First-principles data

Within r2SCAN+rVV10, a surface Al atom (bonded to 3 N, and to C of the adsorbate; level with the adsorbate-free surface's top heavy atom) beside intact adsorbed hexafluorobutadiene on bare AlN(10-10) (coverage 1.08 per nm²) (remark: at best metastable, as a reacted form is lower) is found to have a shortest Al–N bond of 1.84 Å, a longest Al-N bond distance of 1.97 Å and a substrate–adsorbate bond distance d(Al–C) of 2.07 Å.